According to LDA, Ta3Mo4 (R-3m) (remark: doubtful: it includes the strain energy of another functional's geometry) has an E_form of -0.17 eV/atom.
At the PBEsol level, Ti4S3O3 (#5) shows an E_form of -2.09 eV/atom.
At the LDA level, TaGaO4 (#216) (remark: doubtful: it includes the strain energy of another functional's geometry) shows an E_form of -2.59 eV/atom.
According to PBEsol, PdCoSi (#216) has an E_form of -0.41 eV/atom.
At the vdW-DF-C09 level, AuSbSn (#129) shows an E_form of 0.07 eV/atom.
In the lab, NiP2 (C2/c) shows a formation enthalpy of -40 kcal/mol (298 K). At the PET-OMat-S (machine-learned potential) level, NiP2 (#58) shows an E_form of -0.40 eV/atom.
According to HSE06, Si5Ge (#156) has an E_form of 0.01 eV/atom.
At the PBEsol level, NaK2As (#216) shows an E_form of -0.32 eV/atom.
According to SevenNet-l3i5 (machine-learned potential), CdCu2SiS2Se2 (#42) has an E_form of -0.45 eV/atom.
At the HSE06 level, AgTi3 (#194) shows an E_form of 0.20 eV/atom.
At the r²SCAN level, Cd2ZnS2Te (Imm2) shows an E_form of -0.72 eV/atom.
According to SevenNet-l3i5 (machine-learned potential), YRbK2I6 (#146) has an E_form of -1.58 eV/atom.
At the r²SCAN level, PbF3 (#225) shows an E_form of -2.28 eV/atom.
According to LDA, Ca3BSbO3 (#194) has an E_form of -2.58 eV/atom.
At the RPA@r²SCAN level, ordered TiTa0.5Nb1.5 (#65) shows an E_form of 0.07 eV/atom.
According to HSE06, AuVTi2 (#123) (remark: doubtful: it includes the strain energy of another functional's geometry) has an E_form of -0.23 eV/atom.